orthorhombic NbZr (space group Pmmn, #59) by r²SCAN -> stiffness coefficient c11 181 GPa, stiffness coefficient c12 98.3 GPa, stiffness coefficient c13 76.2 GPa, stiffness coefficient c22 162 GPa, stiffness coefficient c23 88.8 GPa, stiffness coefficient c33 185 GPa
Hf2CuAg (space group P4mm) by r²SCAN -> average volume per atom 18.0 Å^3/atom